First-principles data

crystal	case	method	remark	lowest harmonic frequency in the band [cm^-1]	highest harmonic normal-mode frequency within the band [cm^-1]
alpha-cristobalite SiO₂ (101) surface carrying 4.9 × 10¹⁴ single silanols/cm²	band of the bend of OH bonded to Si (mixed with the Si-O stretch of OH bonded to Si; motion of the slab's own bonds; 3 modes per cell) at the reacting site after the step Ga-O-H* + HfCl4 → Ga-O-HfCl3* + HCl (earlier: GaMe3 binds at O-H and loses Me as CH4, then H2O replaces the grafted group's Me with OH, releasing CH4 (twice)), A_cell = 1.6 nm²	r2SCAN+rVV10	such values missed their lab check in r2SCAN+rVV10; the product may have lower forms	861	900